With PBEsol+D3(BJ), we obtain for the alpha-Sn(311) surface (H-terminated 5.9 Å slab) (remark: doubtful: it includes the strain energy of another functional's geometry) a surface energy relative to the bulk and H2 molecules of 0.702 J/m².
With DFT (r2SCAN), we obtain for a Cu$_{\mathrm{Au}}$ center in Zr$_2$PdAu intermetallic (P4/mmm) (substitution level 1/8) a substitution energy of 1.0 eV.
Calculations on an atomically thin sheet of In$_2$GaV$_3$C$_3$Ge$_3$ with WC yield a density of states within about 0.4 eV of the Fermi level of 0.498 states/eV per atom.
With DFT (PBEsol), we obtain for RbLiCl$_2$ (rubidium lithium chloride) (P4/nmm) a mean electronic relative permittivity of 2.617 and a long-wavelength refractive index (mean over directions) of 1.618.
Calculations on Cd5STe4 (Cm) with DFT (r2SCAN) yield a lattice constant a of 7.877 Å, a lattice constant b of 4.548 Å and a lattice constant c of 18.75 Å.
Calculations on the (10$\bar{1}$1) face of Mo$_6$Ni$_7$ intermetallic (R$\bar{3}$m) (thickness t = 12.1 Å) with DFT-LDA yield a theoretical band gap of 0.0 eV.
Calculations on the SiSn(110) surface (I2$_1$3) (H-terminated 10.1 Å slab) with DFT (r2SCAN) yield a surface energy relative to the bulk and H2 molecules of 0.289 J/m².
With DFT (r2SCAN), we obtain for a neutral H interstitial in A15 W3Si (Pm-3n) (32-atom cell) a largest shift of a host atom of 0.120 Å.